Calculations on Bi2GeO5 in Cmc21 with GGA-PBEsol yield a zero-frequency permittivity ε(0) used in polaron modelling of 31.7 and an average energy of the polar LO modes of 46 meV.
With r²SCAN, we obtain for Pd2P2O7 in C2/c a zero-frequency permittivity ε(0) used in polaron modelling of 6.3.